SOGGA run on Gd2S2Te (#164) (remark: doubtful) finished: m_e* = 5.31 m_e
M08-SO run on Rb6GaBAs4 (#5) finished: calculated band gap E_g = 2.68 eV
PBEsol run on Nb finished: density of electronic states g(E) within roughly 0.2 eV on either side of the Fermi level = 1.521 states/eV per atom, average electron speed at the Fermi level = 5.629 10⁵ m/s
r²SCAN+SOC run on Sn2VMo2Te10 (#164) finished: density of electronic states g(E) within roughly 0.4 eV on either side of the Fermi level = 0.672 states/eV per atom, largest local spin magnetic moment μ_spin = 2.134 Bohr magnetons, max. abs. orbital moment on a single atom = 0.067 Bohr magnetons
PBEsol run on PtPdSi2 (#11), biaxially strained by +2.4% in the (010) plane finished: average volume per atom = 15.0 Å3/atom
r²SCAN+rVV10 run on V2OH2F2 (#15), [010], [001] shear strain component = +3.6% finished: largest local spin magnetic moment μ_spin = 1.560 Bohr magnetons, energy difference ΔE with respect to the unstrained lattice = 2.986 meV per atom, τ_shear = 2.477 GPa
PBEsol run on V2OF5 (#5), biaxially strained by -1.2% in the (001) plane (remark: doubtful: differences from other cells or methods may come from unequal k-meshes, smearings or other settings) finished: largest local spin magnetic moment μ_spin = 1.091 Bohr magnetons
MACE-MPA-0 (machine-learned potential) run on ordered HgBeSe0.5Te1.5 (#156) finished: formation energy per atom = -0.22 eV per atom
HSE06 run on DyAgCu4 (F-43m), on the lattice of UAgCu4 finished: calculated band gap E_g = 0.00 eV
PET-MAD-S 1.6 (machine-learned potential) run on Ga2AlSb2As (#20) finished: average volume per atom = 26.8 Å3/atom
HSEsol run on WIr5Al4 (#123) finished: density of electronic states g(E) within roughly 0.2 eV on either side of the Fermi level = 0.108 states/eV per atom
PET-OMat-S (machine-learned potential) run on Au2Pb3 (#194) finished: lowest zone-center optical phonon frequency (negative if imaginary) = 21.54 cm^-1